Calculated properties

| formula | case | method | remark | energy measured from the polar state [meV per 10-atom cell] |
|---|---|---|---|---|
| one-layer CuAlP2Se6 sheet adopting the CuInP2S6 structure | zero-polarization structure, full cell relaxation | r²SCAN+rVV10 | not checked against measurements | 35.15 |
| one-layer CuLaP2Se6 sheet adopting the CuInP2S6 structure | zero-polarization structure, full cell relaxation | LDA | not checked against measurements | 136.56 |